| crystal | case | functional | remark | result |
|---|---|---|---|---|
| hydroxylated (001) surface of monoclinic HfO$_2$ with 7.6 bridging OH groups per nm² | band of the bend of OH bonded to two Hf (the highest in wavenumber of 5 such; one mode per cell) at the reacting site after the step O-H* + HfCl4 → O-HfCl3* + HCl, 1.1 nm² cell | rev-vdW-DF2 | such values missed their lab check in r2SCAN+rVV10; the product may have lower forms | harmonic frequency 1203 1/cm |
| short-circuited metal-ferroelectric-metal capacitor of P4mm BaTiO$_3$(001) with SrO-terminated SrRuO$_3$(001) as the metal | 17 cation planes thick, ending in TiO2, cubic perovskite SrRuO3 strained to fit the film, abrupt single-domain model, with Hf in place of all the outermost cations at its top interface, polarized away from the top interface | LDA on r2SCAN+rVV10 geometries | the same calculation in HSE06 missed its lab check; a band edge may be pinned at the Fermi level | electron injection barrier at the electrode from which the polarization points away 0.68 eV; n-type Schottky barrier with polarisation pointing towards the interface 0.10 eV; Schottky barrier for holes Φ$_{Bp}$ (P away from the contact) 1.08 eV; φ$_{Bp}$ at the interface where P points from the film into the electrode 1.66 eV |
| non-crystalline In–Ga–Zn oxide with [In]:[Ga]:[Zn] = 1:3:2 | In atom (neighbours O at 2.08, 2.10, 2.11, 2.16, 2.25 and 2.28 Å; nearest metal In at 3.08 Å), defect-free, quenched sample 3 | LAK ΔSCF on r2SCAN geometries | not checked against measurements; a learned potential made the glass | In 3d binding energy relative to the average for indium in the defect-free film -0.52 eV |
| gas-phase dissociative ionization e⁻ + RuCpH(CO) → RuCpH⁺ + CO + 2 e⁻ | - | PBE0-D3(BJ)//ωB97X-D3(BJ) | not checked against measurements | reaction threshold energy from thermochemistry at 0 K 9.36 eV |